Within r2SCAN+rVV10 with independent particles and HSE06's gap, at 589 nm, Cl1 F2 Si1 [P-1, No. 2] is found to have a birefringence at 589 nm, if that lies below the direct gap of 0.243 and a refractive index at 589 nm, if that lies below the direct gap of 1.71.
RbYCdSe3 [Cmcm] was studied in r2SCAN with independent particles and HSE06's gap, at 589 nm, where its birefringence at 589 nm, if that lies below the direct gap equals 0.164 and its refractive index at 589 nm, if that lies below the direct gap equals 2.44.
Within r2SCAN with independent particles and HSE06's gap, at 589 nm, N4 Sr1 Zn3 Zr1 [P4_2/m, No. 84] is found to have a birefringence at 589 nm, if that lies below the direct gap of 0.092 and a refractive index at 589 nm, if that lies below the direct gap of 2.63.
Within r2SCAN with independent particles and HSE06's gap, at 589 nm, YCuS2 [Pnma] is found to have a birefringence at 589 nm, if that lies below the direct gap of 0.188 and a refractive index at 589 nm, if that lies below the direct gap of 2.78.
gallium niobate (GaNbO4) [C2/m, No. 12] was studied in r2SCAN with independent particles and HSE06's gap, at 589 nm, where its birefringence at 589 nm, if that lies below the direct gap equals 0.074 and its refractive index at 589 nm, if that lies below the direct gap equals 2.06.
Within r2SCAN with independent particles and HSE06's gap, at 589 nm, As1 Li1 Mo1 O6 [R3, No. 146] is found to have a birefringence at 589 nm, if that lies below the direct gap of 0.003 and a refractive index at 589 nm, if that lies below the direct gap of 2.57.
sodium antimonite (NaSbO2) [C2/c, No. 15] was studied in r2SCAN+rVV10 with independent particles and HSE06's gap, at 589 nm, where its birefringence at 589 nm, if that lies below the direct gap equals 0.285 and its refractive index at 589 nm, if that lies below the direct gap equals 2.19.
Within r2SCAN with independent particles and HSE06's gap, at 589 nm, AgMoO2(AsO4) [P212121] is found to have a birefringence at 589 nm, if that lies below the direct gap of 0.129 and a refractive index at 589 nm, if that lies below the direct gap of 2.18.
Within r2SCAN with independent particles and HSE06's gap, at 589 nm, Br1 F1 Sn1 [P4/nmm, No. 129] is found to have a birefringence at 589 nm, if that lies below the direct gap of 0.351 and a refractive index at 589 nm, if that lies below the direct gap of 2.42.
Ag1 Cs1 O2 [Cmcm, No. 63] was studied in r2SCAN+rVV10 with independent particles and HSE06's gap, at 589 nm, where its birefringence at 589 nm, if that lies below the direct gap equals 0.703 and its refractive index at 589 nm, if that lies below the direct gap equals 2.09.
diboron trisulfide (B2S3) [P2_1/c, No. 14] was studied in r2SCAN+rVV10 with independent particles and HSE06's gap, at 589 nm, where its birefringence at 589 nm, if that lies below the direct gap equals 0.737 and its refractive index at 589 nm, if that lies below the direct gap equals 2.31.
B2 Ba3 O12 Ti3 [P-62m, No. 189] was studied in r2SCAN with independent particles and HSE06's gap, at 589 nm, where its birefringence at 589 nm, if that lies below the direct gap equals 0.156 and its refractive index at 589 nm, if that lies below the direct gap equals 2.11.